- hexagonal Zr(0001)/cubic Cr(111): r2SCAN+rVV10 work of separation per unit area 3.89 J/m2, minimum interfacial distance 2.55 Å, Φ(Zr) − Φ(Cr) 0.66 eV
- ZrNI/W0.25Mo0.75S2 vdW heterojunction: r2SCAN+rVV10 areal binding energy 16.56 meV Å⁻², interlayer distance d 3.562 Å, interface dipole barrier -0.11 eV
- trigonal BaSb2O6(10-11)/HfO2(010) (Pbca): r2SCAN+rVV10 work of separation per unit area 1.95 J/m2, minimum interfacial distance 1.96 Å, potential step due to the interface dipole -0.44 eV
- CrBr3 bilayer: r2SCAN+rVV10 (remark: this method failed a lab check: normal stiffness) normal stiffness 44.8 GPa/nm
- Sb on diamond(111): r2SCAN with HSE06 band edges (remark: this method failed its lab check) Schottky barrier Φ_n 3.79 eV, Schottky barrier Φ_p 1.51 eV
- WIr on AlN(000-1): r2SCAN with HSE06 band edges (remark: this method failed its lab check) Schottky barrier Φ_n 3.00 eV, Schottky barrier Φ_p 2.60 eV
- Mo on GaP(110): r2SCAN with HSE06 band edges (remark: this method failed a lab check: a barrier's change between two contacts on one III–V crystal; this method failed a lab check: a barrier's change between two nitrides or other such compounds on Si or Ge) Schottky barrier Φ_n 0.95 eV, Schottky barrier Φ_p 1.28 eV; vs expt.: Mo on GaP: Schottky barrier for electrons = 1.13 eV (300 K, n-type; average where reported values spread)
- rhombohedral Sb(01-15)/cubic GaAs(100): r2SCAN+rVV10 minimum interfacial distance 2.63 Å
- hexagonal NbSi2(0001)/hexagonal K3As(0001): r2SCAN+rVV10 minimum interfacial distance 2.52 Å, potential step due to the interface dipole 2.80 eV
- monolayer InSe in contact with Pt3Sn(111): r2SCAN+rVV10 unrelaxed work of separation W_sep 0.577 J/m2, monolayer–substrate separation 2.849 Å, contact work function 5.099 eV, sheet-induced vacuum level shift -0.362 eV
- Fm-3m CaTe(100) on R-3m TlErS2(0001): r2SCAN+rVV10 with HSE06 band edges (remark: 4f levels left out) valence band offset ΔE_v (positive if lower in TlErS2) -0.50 eV, conduction band offset ΔE_c (positive if lower in TlErS2) -0.29 eV
- CuAl on β-Ga2O3(001): r2SCAN with HSE06 band edges (remark: this method failed its lab check) Schottky barrier Φ_n 0.01 eV, Schottky barrier Φ_p 4.17 eV
- cubic CoSi(110)/monoclinic TiS3(001): r2SCAN+rVV10 (remark: this method failed a lab check: work of separation) work of separation per unit area 1.00 J/m2
- orthorhombic ZrO2(110)/cubic Pt(111): r2SCAN+rVV10 (remark: this method missed its lab check) film's out-of-plane static permittivity 24.3
- CoSi on InAlAs2(001): r2SCAN with HSE06 band edges (remark: this method failed a lab check: a barrier's change between two contacts on one III–V crystal; this method failed a lab check: a barrier's change between two nitrides or other such compounds on Si or Ge) Schottky barrier Φ_n 0.68 eV, Schottky barrier Φ_p 0.68 eV
- monolayer MoSe2 in contact with Mo(111): r2SCAN+rVV10 with HSE06 band edges (remark: this method failed a lab check: a barrier's change between two contacts, against spectra) Schottky barrier Φ_n 0.756 eV, Schottky barrier Φ_p 1.049 eV